Sr₃AuSn₃ in P-1, neutral vacancy on the Sn sublattice (VSn) (next to 2 Sn), 28-atom cell, chemical potentials of the pure elements by PET-OMAD-S (machine-learned potential) → E_form 1.74 eV
Sr₂Al₇Si in P-4m2, neutral vacancy on the Al sublattice (VAl) (site 4 of 5), 40-atom cell, chemical potentials of the pure elements by PET-OMat-S (machine-learned potential) → E_form 0.49 eV
TiPt₉Cu₂ in P4/mmm, neutral vacancy on the Cu sublattice (VCu), 48-atom cell, chemical potentials of the pure elements by r2SCAN+SOC (remark: doubtful: it includes the strain energy of another functional's geometry) → E_form 1.08 eV
cadmium sulfide (CdS) in R3m, neutral interstitial H (Hᵢ), supercell size: 24 atoms, chemical potential limit: S-rich by DFT (PBEsol) → E_form 1.83 eV
TaCuGaAl in Pmmm, neutral Ga antisite on the Cu site (GaCu), 32-atom cell, chemical potentials of the pure elements by r2SCAN+SOC (remark: doubtful: it includes the strain energy of another functional's geometry) → E_form 0.33 eV
TaNb₂SiC₄ in P3m1, neutral Ta antisite on the Si site (TaSi), 32-atom cell, chemical potentials of the pure elements by LAK (remark: doubtful: it includes the strain energy of another functional's geometry) → E_form -0.53 eV
FeCo2 in P4/mmm, neutral Co-on-Fe antisite, 24-atom cell, Fe-rich by PET-OMat-S (machine-learned potential) → E_form 0.34 eV
HgZn₅Se₃Te₃ in Cm, neutral vacancy on the Zn sublattice (VZn) (site 4 of 5), 36-atom cell, chemical potentials of the pure elements by DFT (r2SCAN) → E_form 2.71 eV
Ba₈Mg in I4/mmm, neutral vacancy on the Ba sublattice (VBa) (next to 12 Ba and 2 Mg), supercell size: 27 atoms, chemical potential limit: Mg-rich by PET-OMat-S (machine-learned potential) → E_form 0.83 eV
MgAg₃Ga₃ in R-3, neutral Ag antisite on the Mg site (AgMg), 28-atom cell, chemical potentials of the pure elements by hybrid DFT (HSE06) (remark: doubtful: it includes the strain energy of another functional's geometry) → E_form 0.60 eV
Pd6CuGa in P4/mmm, neutral Cu vacancy, 32-atom cell, from the pure elements by r2SCAN+D3(BJ)-ATM → E_form 1.50 eV
Y10In3Sn3 in P-62m, neutral Y vacancy (next to 3 In, 3 Sn and 2 Y), 32-atom cell, from the pure elements by MS1 (remark: doubtful: it includes the strain energy of another functional's geometry) → E_form 2.93 eV